Within DFT-PBEsol, Al3Ta2Sc2 [P6/mmm] is found to have a density of states within about 0.2 eV of the Fermi level of 0.583 states/eV per atom.
An atomically thin sheet of AgF2 was studied in DFT (LDA), where its work function equals 7.43 eV.
ZrHf4C4N [R3m] was studied in MACE-MPA-0 (machine-learned potential), where its volume equals 12.5 Å³ per atom.
Within DFT-PBEsol, SnAl2Ba3O8 [Cm] is found to have a volume of 13.6 Å³ per atom.
In2ScYN4 [Imma] (ordered, space group Imma, 46% unlike pairs) was studied in AM05, where its calculated band gap equals 1.44 eV.
Within DFT-PBE, ZnMgSrN2 [P2/c] is found to have a lattice constant a of 6.344 Å, a lattice constant b of 7.201 Å, a lattice constant c of 6.234 Å, a density of 4.788 g/cm³, a mean distance to the nearest neighbour of 2.259 Å and a β of the conventional cell of 90.12 °.
Within r²SCAN+D3(BJ)-ATM, antifluorite Rb2Se is found to have a calculated band gap of 2.24 eV.
Within PET-OMAD-S (machine-learned potential), Al2In6P7As [P3m1] is found to have a formation energy of -0.27 eV per atom.
Within DFT-PBE, Ni5PdFeMn [Amm2] is found to have a formation energy of -0.10 eV per atom.
Ta2RuAlPb4O12 [I4/mmm] was studied in DFT-PBEsol (remark: doubtful), where its density of states within about 0.4 eV of the Fermi level equals 0.200 states/eV per atom and its spin polarisation near the Fermi level equals -63.56 %.
Within DFT-PBEsol, GaAlSc2N4 [Cm] is found to have a mean distance from the Ga site to its 6 nearest neighbours of 2.165 Å.
NiPdCoFe3 [Amm2] (ε_[001] = -0.75%, uniaxial) was studied in EAM (force field), where its volume equals 12.1 Å³ per atom.